Computed values

* breaking of the Mo-O bond in a cluster model of MoO3, MoO2(OH)-OMoO2OH, on reaction with OH⁻ in the aqueous phase, 2 further explicit waters, etchant at 1 mol/L, hydrolysis: B3LYP-D4/C-PCM (remark: this method missed its lab check; the metal has fewer neighbors than in many solids, so may react far more easily than its film; the metal may hold too few waters; ωB97M-V's barriers on metals are below measured ones; forms with a further bridge, which can be much lower, were left out) free-energy increase ΔG at 25 °C between the two states identified by ωB97M-V as setting the barrier 45.7 kJ mol⁻¹
* low-k organosilicate cluster model Si(CH3)2O(SiH2O) (ring), Si-O bond of Si(CH3)2-O, aqueous cleavage by OH⁻, 3 further explicit waters, etchant at 1 mol/L, direct path with no adduct: B3LYP-D4/C-PCM (remark: this method missed its lab check) free-energy increase ΔG at 25 °C between the two states identified by ωB97M-V as setting the barrier 36.7 kJ mol⁻¹
* acidic In–P hydrolysis (cluster: In(OH)2(H2O)-PH2, model for: InP, etchant: aq. H3O⁺), 1 further explicit water, etchant at 1 mol/L, hydrolysis: B3LYP-D4/C-PCM (remark: this method missed its lab check; the metal has fewer neighbors than in many solids, so may react far more easily than its film; the metal may hold too few waters; with so few waters the barrier may be far off; ωB97M-V's barriers on metals are below measured ones) free-energy increase ΔG at 25 °C between the two states identified by ωB97M-V as setting the barrier 95.1 kJ mol⁻¹
* aqueous cleavage of the Si-O bond of Si-OH at a corner of the cube Si8O12, whose other corners bear H (a cluster model of SiO2) by acid hydrolysis with H3O⁺, 3 further explicit waters, etchant at 1 mol/L, associative path: B3LYP-D4/C-PCM (remark: this method missed its lab check; probably too high, as the hydronium must stay beside the bond) free-energy increase ΔG at 25 °C between the two states identified by ωB97M-V as setting the barrier 92.1 kJ mol⁻¹
* cleavage of the Si–Si bond in the Si cluster model Si(SiH3)F2-SiH3 by aqueous HF2⁻, 1 further explicit water, etchant at 1 mol/L, associative path: B3LYP-D4/C-PCM (remark: this method missed its lab check; with so few waters the barrier may be far off) free-energy increase ΔG at 25 °C between the two states identified by ωB97M-V as setting the barrier 74.7 kJ mol⁻¹
* the aqueous cleavage of the Si-N bond of Si(OH)3-N(CH3)SiH3 (a cluster model of SiCN) by water (helped by H3PO4), 3 further explicit waters, etchant at 1 mol/L, associative path: B3LYP-D4/C-PCM (remark: this method missed its lab check; another of the molecules may react from a side branch more easily; ωB97M-V's Si-N barriers are far below those from measured etch rates) free-energy increase ΔG at 25 °C between the two states identified by ωB97M-V as setting the barrier 28.0 kJ mol⁻¹
* aqueous cleavage of the Si-H bond of Si-H at a corner of a ten-atom cage cut from silicon and capped with H, as on a (111) face (a cluster model of silicon) by OH⁻ with N(CH3)4⁺, 3 further explicit waters, etchant at 1 mol/L, its parts already together, associative path: B3LYP-D4/C-PCM (remark: this method missed its lab check) free-energy increase ΔG at 25 °C between the two states identified by ωB97M-V as setting the barrier 98.8 kJ mol⁻¹
* aqueous GaF2(H2O)-NHGa(OH)2(H2O) + HF + H3O⁺ reaction (Ga–N cleavage, GaN cluster model), 3 further explicit waters, etchant at 1 mol/L, its parts already together, a path on which the metal first binds the new group: B3LYP-D4/C-PCM (remark: this method missed its lab check; the metal has fewer neighbors than in many solids, so may react far more easily than its film; the metal may hold too few waters; ωB97M-V's barriers on metals are below measured ones; forms with a further bridge, which can be much lower, were left out) free-energy increase ΔG at 25 °C between the two states identified by ωB97M-V as setting the barrier 73.3 kJ mol⁻¹